Calculated properties

| Crystal | Case | Theory | Remark | Result |
|---|---|---|---|---|
| hydroxylated monoclinic HfO2(-111), with 2.3 terminal OH and 2.3 bridging OH per nm² | Ru atom (in a molecule with no bond to the surface; bonded to 10 C) of intact adsorbed Ru(EtCp)2, coverage 0.76 per nm² | r2SCAN+rVV10 | - | shortest Ru–C bond 2.16 Å; Ru-C bond length (max) 2.19 Å; height above the topmost non-hydrogen atom of the adsorbate-free surface 3.2 Å |
| pristine RuAl (110) facet | Ru atom (bonded to 4 C, and to 2 Ru and 2 Al of the surface) of intact adsorbed (benzene)(1,3-cyclohexadiene)ruthenium, surface coverage 1.00 nm⁻² | r2SCAN+rVV10 | partly dissociated, with a bond stretched by over 18%; at best metastable, as a reacted form is lower | shortest Ru–C bond 2.15 Å; Ru-C bond length (max) 2.23 Å; shortest bond length Ru-Ru (to the surface) 2.35 Å; longest bond length Ru-Ru (to the surface) 3.02 Å; min. Ru-Al bond length (to surface) 2.55 Å; maximum Ru–Al bond distance to the substrate 2.58 Å |
| p(2×2)-O/Pt(111) (0.25 ML, fcc hollow) | Ru atom (in C8H10O2Ru; bonded to 6 C, and to O of the surface) of the adsorbed product of the step Ru(dmbd)(CO)3 → Ru(dmbd)(CO)2* + CO* (dmbd = 2,3-dimethylbutadiene), surface coverage 0.94 nm⁻² | r2SCAN+rVV10 | the program warned about the relaxation's electronic state; the product may have lower forms | shortest Ru–C bond 2.02 Å; Ru-C bond length (max) 2.25 Å; bond length between adsorbate Ru and surface O 2.10 Å; height above the topmost non-hydrogen atom of the adsorbate-free surface 1.2 Å |